{"compound": "elementary step *PO → *O + *P on the Si-terminated (111) surface of NiSi2", "method": "rev-vdW-DF2", "remark": "this method missed its lab check", "ETS − EIS, with the adsorbed reactant as initial state [eV]": 0.79}
{"compound": "the Si-terminated fluorite CoSi2(111) / 8.2 B atoms per nm² / Si-terminated fluorite CoSi2(111) junction", "system": "listed from the bottom up, close-packed rows parallel, the two leads twinned", "method": "DFT-r2SCAN", "remark": "an idealized interface", "Bader net charge per nm² of interface, B [e/nm²]": -1.0}
{"compound": "gas-phase reaction [Mg(OH)2]2 → 2 Mg(OH)2", "method": "a collision-limit estimate on ωB97M(2)//PBE0-D3(BJ)", "remark": "not checked against measurements", "log10 of an upper bound on the high-pressure rate constant in s⁻¹ at 200 °C": -12.5, "log10 of an upper bound on the high-pressure rate constant in s⁻¹ at 300 °C": -7.0, "log10 of an upper bound on the high-pressure rate constant in s⁻¹ at 400 °C": -3.2}
{"compound": "zinc-blende GeSi", "system": "Ce on Ge's site", "method": "DFT-r2SCAN", "remark": "the spin is unsure", "number of unpaired spins in charge state +1": 1, "number of unpaired spins in charge state 0": 2, "number of unpaired spins in charge state -1": 1, "Ce local moment for q = +1 (PAW sphere) [Bohr magnetons]": 0.97, "Ce local moment for q = 0 (PAW sphere) [Bohr magnetons]": 1.03, "Ce local moment for q = -1 (PAW sphere) [Bohr magnetons]": 0.94}